Calculated properties

| crystal | system | method | remark | result |
|---|---|---|---|---|
| unmodified tantalum (110) | ordered monolayer of the phosphonic acid C6H7O3P (R-PO(OH)2 → RPO3* + H2, R = phenyl), molecular coverage 3.72 nm⁻², 2 per periodic cell | r²SCAN+rVV10 on rev-vdW-DF2 geometries | this kind of calculation missed its lab check; such changes were mostly too negative | change in work function on coating -2.98 eV |
| clean rutile TiO2 (110) surface | ordered monolayer of the carboxylic acid C7H6O2 (R-COOH → RCOO* + H*, R = phenyl, H* on a surface anion), molecular coverage 5.23 nm⁻², 2 per periodic cell | optB88-vdW on rev-vdW-DF2 geometries | this kind of calculation missed its lab check; sensitive to the slab's thickness; such changes were mostly too negative; not every molecule is bonded to the surface; protons moved, so the layer isn't quite the equation's product | change in work function on coating (the step in the vacuum level, with no band bending) -2.46 eV |